Simulation summary

We ran r2SCAN on BaPtZn (P63/mmc) and found that its wavelength of the dip in reflectivity is 470 nm and its reflectance at the dip is 38 %.
When monoclinic PHSF₂ (P2₁/c, #14) is calculated with r²SCAN+rVV10, the average Bader charge of P is 3.18 e, the average Bader charge of H is -0.51 e, the average Bader charge of S is -1.02 e and the average Bader charge of F is -0.82 e.
We ran r2SCAN on monoclinic MgGa₂F₆ (C2/c, #15) and found that its single-crystal elastic constant C46 is 3.8 GPa.
When orthorhombic Au₂ZnIn (Pmmn, #59) is calculated with r2SCAN, the distance between the nearest gold and zinc atoms is 2.66 Å and the distance between the nearest gold and indium atoms is 2.82 Å.
We ran r2SCAN on hexagonal La₃Rh₂In₃Ge (P6̄2m, #189) and found that its CIELAB lightness is 79, its CIELAB a* is 1, its CIELAB b* (+ yellow, − blue) is 1 and its CIELAB chroma is 2.
When orthorhombic Ag₂HgSnTe₂S₂ (Fmm2, #42) is calculated with r²SCAN+rVV10, the electric field gradient V_zz at S is 10.0 ×10²¹ V/m², the η_Q(S) is 0.11, the absolute value of eQV_zz/h at the sulfur nucleus is 16.8 MHz and the highest S NQR frequency is 8.42 MHz.
When orthorhombic Ba₃In₉Sn₂ (Immm, #71) is calculated with r2SCAN, the formation energy is -0.47 eV/atom.
We ran r2SCAN on orthorhombic PtInTe (Pca2₁, #29) and found that its total DOS at the Fermi energy calculated with SOC is 0.57 per eV per atom.